| Crystal | Space group | System | Method | CBM depth below vacuum [eV] |
|---|---|---|---|---|
| YScN2 | I41/amd | (001) surface, 11.6 Å film | rev-vdW-DF2 | 3.43 |
| SnGeSSe | P21/m, no. 11 | nanosheet, 1 layer | DFT-LDA | 4.00 |
| Na2PdH6 | Fm-3m | (111) surface, 8.3 Å film | r2SCAN-L | 2.39 |
| TiMgN2 | R-3m, no. 166 | (11-20) slab, 7.5 Å film | DFT-LDA | 3.97 |